DFT results

* rhombohedral PdCoOS (R3m), +2% (11-20) biaxial strain: LAK volume 14.1 Å³/atom
* 2H-WSe2 (P6_3/mmc): HSE06 calculated smallest direct gap 1.952 eV [experiment: smallest direct gap 1.78 eV (2H, single crystal, 117 K, A exciton series limit, n = 2 to 5, thickness above 200 nm, exciton absorption series)]
* tetragonal Ta2Nb2CuAgAl10 (I4/mmm), +3% (001) biaxial strain: PET-MAD-S 1.6 (machine-learned potential) volume 16.5 Å³/atom
* L12 TiNi3: PBEsol longitudinal speed of sound in a polycrystal 6.658 km/s, transverse speed of sound in a polycrystal 3.658 km/s, elastic Debye temperature 541.3 K
* cubic Si5C3 (P-43m): PBEsol bulk modulus 165 GPa
* orthorhombic ZrNbTi2O8 (C222): LAK largest spin moment on one atom 0.329 μB
* CaTiO2Se (Pmm2): r²SCAN lowest optical phonon at the zone centre (negative if imaginary) -182.7 cm⁻¹
* cubic Sc6Cr2CN (Fm-3m): PBE volume 18.2 Å³/atom